Computed values

| Compound | Symmetry | System | Theory | Remark | Substitutional energy [eV] |
|---|---|---|---|---|---|
| Pd2In3 | P-3m1 | point defect Ta_{Pd}, 1 in 12 | PET-OMat-S (machine-learned potential) | - | 2.7 |
| zinc telluride | P6_422 | point defect Pd_{Zn}, 1 in 12 | SevenNet-0 (machine-learned potential) | - | 0.1 |
| Mg2WRh3 | P4/mmm | Sn substituting for Mg, 1 in 8 | optB88-vdW | doubtful: it includes the strain energy of another functional's geometry | 0.1 |
| zinc molybdate | C2/m | point defect F_{O} (site 3 of 5), 1 in 16 | BEEF-vdW | doubtful: it includes the strain energy of another functional's geometry | 0.5 |
| CsZnAs | C2/m | point defect Sn_{As}, 1 in 12 | HSE06 | doubtful: it includes the strain energy of another functional's geometry | 1.9 |
| In2GaAsSb2 | I-4m2 | Zn substituting for In, 1 in 10 | PBEsol | doubtful | 0.4 |
| TaAs | I41md | Bi substituting for As, 1 in 18 | PBEsol | - | 2.9 |
| LaPt2SnP | Cmme | point defect As_{P}, 1 in 6 | r2SCAN | - | 0.2 |
| LaIr2B2N | I4/mmm | P substituting for N, 1 in 5 | LDA | doubtful: it includes the strain energy of another functional's geometry | 2.7 |
| TaNb4Si3 | C2/c | point defect Ge_{Si} (next to 8 Nb and 2 Si), 1 in 12 | HSE06 | - | 0.6 |
| Y2AgSn | P4/mmm | point defect Li_{Ag}, 1 in 8 | PET-OMat-S (machine-learned potential) | - | 0.3 |
| marcasite-type cobalt diselenide | - | point defect Mg_{Co}, 1 in 8 | PBEsol | - | -0.3 |
| Y2Pt3AlGe4 | P-4m2 | point defect Pb_{Ge} (site 3 of 3), 1 in 16 | r²SCAN+SOC | doubtful: it includes the strain energy of another functional's geometry | 1.4 |
| Ti4Co3 | R-3 | Nb substituting for Ti (next to 7 Co and 7 Ti), 1 in 16 | PBEsol | - | 0.7 |
| In3Cu2Co2Sb3 | P3m1 | point defect Ga_{Co} (next to 1 Cu, 1 In and 6 Sb), 1 in 6 | vdW-DF-cx | doubtful: it includes the strain energy of another functional's geometry | 0.5 |
| SrZn2O3 | Immm | point defect Ga_{Zn}, 1 in 18 | HSE06 | doubtful: it includes the strain energy of another functional's geometry | 0.6 |
| ZrTaC2 | R-3m | point defect Ti_{Zr}, 1 in 8 | HSE06 | - | 0.3 |
| Cd3Hg3S4Te2 | P3m1 | point defect Bi_{Te} (site 1 of 2), 1 in 6 | r²SCAN+D4 | - | 1.3 |
| wurtzite indium arsenide | P6_3mc | point defect Cu_{In}, 1 in 18 | r2SCAN | doubtful | 1.9 |
| D019 WIr3 | - | point defect Cu_{W}, 1 in 6 | SG4 | doubtful: it includes the strain energy of another functional's geometry | 1.6 |
| marrite (AgPbAsS3) | - | point defect P_{S} (3-fold site), 1 in 12 | r2SCAN | - | 1.6 |
| Mg2MoPd9 | P4/mmm | point defect In_{Mg}, 1 in 8 | PBEsol | - | 0.0 |
| TiIrRhIn | I-4m2 | point defect Mg_{In}, 1 in 8 | LDA | doubtful: it includes the strain energy of another functional's geometry | -0.2 |
| beta-InSe | P63/mmc | C substituting for Se, 1 in 16 | rVV10 | - | 4.6 |